1. reaction Rh(acac)(cod)* → Rh(cod)* + acac* on Rh(111) precovered with 7.6 O per nm², 1.57 nm² cell, acac: acetylacetonate, cod: 1,5-cyclooctadiene: rev-vdW-DF2 (remark: this method missed its lab check on clean surfaces' barriers; the layer has a lower arrangement that the search missed; the layer rearranges into a higher form than its reference, and a lower one may exist; the search may have missed a lower arrangement of the layer) energy of the activated complex relative to the reactant in the gas phase -0.70 eV
2. bismuth- and potassium-codoped perovskite CaTiO3, 1 Bi and 1 K for Ca per 8 formula units, lowest-total-energy arrangement found, relaxed lattice and positions, Pmm2, c ≥ b ≥ a in pseudocubic axes: r²SCAN+rVV10 (remark: not checked against measurements; the perovskite cell's tilts and polarity may come from its cation order; functionals give different space groups) average M–X–M angle between connected octahedra 156.5 °
3. O interstitial in 1:1:2 (In:Ga:Zn) amorphous In-Ga-Zn oxide, where the defect of charge 0 is a peroxide species, each O coordinated to Ga and Zn, the first at 1.93 and 2.04 Å, the second at 1.89 and 1.97 Å, respectively: r2SCAN meta-GGA (remark: a learned potential made the glass; not checked against measurements, and a related check on crystals missed; a single hole may be bound too weakly; one site in one model) Ec − ε(−/2−) 0.84 eV, ε(−/2−) − Ev 0.48 eV
4. bare Si(100), with buckled dimers (p(2×2)), gain peak (mostly the rock of CH3 bonded to N; the higher in wavenumber of 2 such) in the infrared difference spectrum (after less before, reacting groups only, field normal to the surface, 20 cm-1 line width) of the step HfCp(NMe2)3 → Hf(C5H5)(NMe2)2* + NMe2*, 1.2 nm² cell: r²SCAN+rVV10 (remark: the product may have lower forms) wave number (harmonic) 1265 cm⁻¹
5. A-type La2O3, nitrogen–nitrogen defect pair (N_{O}–N_{O}), charge +1, spin 1/2, on the O site with 6 La at a mean 2.73 Å and the O site with 4 La at a mean 2.39 Å, about Cs symmetry, nucleus: N with 1 N at 1.36 Å and 6 La at 2.65 to 2.94 Å, part of the defect and with the most spin: DD-PBE0 on HSE06 geometries (remark: this charge is never the stable one) a_iso(¹⁴N) 13.4 MHz, ¹⁴N anisotropic hyperfine constant b (A∥ = a + 2b) 22.1 MHz, e²Qq/h (¹⁴N) -3.21 MHz, net unpaired spin inside the atomic Voronoi polyhedron 0.465 electrons
6. single Mn adatom on monolayer h-BN under 1.5% of biaxial tension: DFT (PBEsol) (remark: the same calculation in r2SCAN+rVV10 missed its lab check on barriers; a barrier under about 0.01 eV isn't resolved; a closer site of lower spin may have been missed) hopping barrier along the easiest diffusion direction 0.005 eV
7. non-crystalline In-Ga oxide of metal composition In:Ga = 1:2, Ga atom (neighbours O at 1.81, 1.85 and 1.87 Å; H at 1.59 Å; nearest metal In at 3.35 Å; 1.59 Å from the defect) at an O vacancy holding one H (charge -1; as H on metal; the missing O was bonded to 3 Ga; nearest metals Ga at 1.6 Å, Ga at 2.1 Å, Ga at 2.9 Å, In at 3.1 Å and In at 3.4 Å): HSE06 on r²SCAN geometries (remark: such values missed their lab check; a learned potential made the glass; metals trap two of the electrons, and in HSE06 such forms are almost never as stable as charge +1; includes a lasting rearrangement of the glass) ⁷¹Ga quadrupole coupling constant (C_Q) 19.0 MHz, η (EFG) 0.53
8. Br-covered Ru(10-10) at a coverage of 8.7 Br atoms/nm², starting from the clean surface, removal of one surface atom as RuBr4(g), A = 0.92 nm² per surface cell: RPBE//r²SCAN+rVV10 (remark: not checked against measurements; an upper bound; its electronic state is in doubt; r2SCAN+rVV10's magnetism here may be an artefact) lowest removal energy found among the sites, with any ligands supplied by the surface 5.01 eV
9. Ta (Im-3m), random substitution of tantalum by tungsten, N_defects/N_sites = 12.0/100: r²SCAN on PBEsol geometries g(EF), electronic density of states per atom at the Fermi level 1.1 states/(eV atom)
10. wurtzite AlN, scandium–vacancy defect pair (Sc_{Al}–Va_{N}), charge +2, spin 1/2, about Cs symmetry, nucleus: Al with 3 N at 1.82 to 1.84 Å, 3.43 Å from the atom with the most spin: HSE06 hybrid DFT (remark: the isotropic part lacks core polarization) ²⁷Al isotropic hyperfine coupling constant -8.15 MHz, axial part b of the aluminum-27 hyperfine interaction (A∥ = A_iso + 2b) 1.85 MHz
11. Nb (Im-3m), Cr on Nb's site at the top of the slip by 1/2[1-11] on (110): PBEsol on r²SCAN geometries (remark: not checked against measurements; this method finds another magnetic state) segregation energy at the site closest to the fault plane (negative = bound) 0.030 eV, E_seg at the most stable site near the fault, negative for binding -0.028 eV
12. P on the Si site at the Si-terminated CoSi2(111)/Si-terminated 3C-SiC(111) coincidence interface, one solute per 1.10 nm² of interface, lattice-matched at 9:13 surface cells with a 13.9° twist, mismatch strain of 1.5% and 1.5% taken up by SiC: r2SCAN meta-GGA (remark: this method missed its lab check; an idealized interface, with no sites tried inside the SiC) change in ideal work of separation per segregant atom, Rice-Wang thermodynamic model, segregant on the CoSi2 fracture surface (negative if embrittling) -0.22 eV, change in work of separation per unit area, solute on the CoSi2 fracture surface -0.03 J/m^2
13. reaction Mo(EtCp)* → Mo* + (EtCp)* on Mo(110): harmonic transition-state theory on optB88-vdW//rev-vdW-DF2 (remark: the same calculation in rev-vdW-DF2 missed its lab check on barriers; an adsorbate's ring lies on the surface, and has nearly left its metal) decadic logarithm of the forward rate coefficient in s⁻¹ at 200 °C 10.6, decadic logarithm of the forward rate coefficient in s⁻¹ at 300 °C 11.0, decadic logarithm of the forward rate coefficient in s⁻¹ at 400 °C 11.3
14. polar orthorhombic ZrO2 (space group 29) with cation-site Na at 6.25% and compensating O vacancies on 4.69% of the O sublattice, zero pressure, one Zr30Na2O61 SQS: HSE06 hybrid DFT (remark: not checked against measurements) average ion-clamped dielectric constant ε∞ 4.48
15. unsupported 6-cation-layer (100) slab cleaved from ferroelectric o-HfO2 (Pca21), polar c direction, nothing adsorbed, each 51 Å² 1×2 cell with 1 O vacancy and 1 Be in place of Hf, Be in the second cation plane from the top: one-shot HSE06 on r²SCAN+rVV10 orbitals and geometries (remark: not checked against measurements) incorporation energy per Be dopant from wurtzite BeO, with monoclinic HfO2 as by-product 1.222 eV per Be
16. atomic I adsorbed on Si-terminated Mo3Si(110) precovered with 3.0 CO per nm², 1.35 nm² cell: r²SCAN+rVV10//rev-vdW-DF2 (remark: the same calculation in rev-vdW-DF2 missed its lab check on clean surfaces) chemisorption or physisorption energy (negative if bound) -2.63 eV, ΔE_ads relative to the clean surface (positive = weaker adsorption) -0.08 eV
17. surface reaction CCCHC(C)O* → CHCC* + CCO* on η2 CuAl(001) (Al/Cu termination, b < c < a setting): harmonic transition-state theory on r²SCAN+rVV10//rev-vdW-DF2 (remark: the same calculation in rev-vdW-DF2 missed its lab check on barriers; a much lower path may exist) log10 kb (s⁻¹ per site, unit coverages) at 300 °C 7.6
18. ZnO (P63mc) with B on 1.39% of the Zn sites (5.9×10²⁰ cm⁻³), periodic array of neutral dopants, at the undoped r2SCAN lattice, no spin-orbit coupling: r2SCAN meta-GGA (remark: not checked against measurements) Ω_cell × rms electron–dopant matrix element Mkk′ for k and k′ 0.40 Å⁻¹ apart at 0.54 eV from the band edge 61 eV Å³
19. vitreous MgSiO3, reaction Mg-O + H2 → Mg-H + H-O of one molecule with one Mg-O bond, for one 1.99 Å bond chosen as representative, with 5 O around the Mg under attack and 1 Si plus 2 Mg around the leaving O, at 121° and 145° to the bond: PBE0-D3(BJ) on r²SCAN+rVV10 geometries (remark: a learned potential made the glass; the attacked bond doesn't fully break) computed Γ-point band gap of the product supercell 5.27 eV
20. rutile GeO2 (P42/mnm), F on O's site next to a vacancy of O, charge 0, spin 1/2, about C2v symmetry, nucleus: O with 3 Ge at 1.88 to 1.89 Å, 4.37 Å from the atom with the most spin, mean of 4 alike: HSE06 hybrid DFT smallest-magnitude principal value of the ¹⁷O hyperfine tensor -6.90 MHz, ¹⁷O A-tensor eigenvalue of intermediate magnitude -6.94 MHz, ¹⁷O principal hyperfine coupling constant (largest in magnitude) -9.38 MHz, core correction A1c to the ¹⁷O Fermi-contact hyperfine coupling 0.46 MHz
21. α-Al2O3 (R-3c), C on Al's site, net spin 0 μB at charge +1 and 1 μB at charge 0: DD-r²SCAN (remark: such values missed their lab check) emission linewidth at 0 K for electron capture by the +1 charge state 0.83 eV, full width at half maximum of the emission band at 0 K for hole capture at charge 0 1.03 eV
22. hydroxylated bixbyite Y2O3(111), with 3.1 bridging OH per nm², band of the rock of CH3 bonded to Si (the highest in wavenumber of 3 such; 3 modes per cell) at the reacting site after the step O-H* + SiMe3(NMe2) → O-SiMe3* + HNMe2, 1.9 nm² cell: r²SCAN+rVV10 (remark: the product may have lower forms) fraction of the band's vibrational character from the assigned motion 76 %
23. non-crystalline In-Ga oxide of metal composition In:Ga = 2:1, In atom (with a share of the trapped electrons; neighbours O at 2.18, 2.24 and 2.31 Å; nearest metal Ga at 3.09 Å; 2.82 Å from the defect) at interstitial H (charge -1; as a hydroxyl; nearest metals Ga at 2.3 Å, In at 2.4 Å, In at 2.5 Å, In at 2.7 Å and In at 2.8 Å): LAK on r²SCAN geometries (remark: such values missed their lab check, which had only other elements; a learned potential made the glass; it may ionize in a larger cell; metals trap two of the electrons, and in HSE06 such forms are almost never as stable as charge +1) nuclear quadrupole interaction constant C_Q(¹¹⁵In) -328 MHz, η (EFG) 0.33
24. interstitial Ru in amorphous CaMgSi2O6, charge state 0, averaged over the lowest-energy site in each cell: r²SCAN+rVV10 on r²SCAN geometries (remark: not checked against measurements; a learned potential made the glass) E_sol vs. bulk Ru 3.87 eV, E_sol (ref. free Ru atom) -2.80 eV